## CsVCl$_6$ in F-43m, #216
MS-B86bl results
calculated band gap E$_g$: 1.4 eV